DFT results

## In3Al3Sb5P (Cm)
PET-OMat-S+D3(BJ) (machine-learned potential) results
mixing energy relative to InAlSb2 and InAlP2 in the R3m structure: 7.318 meV per atom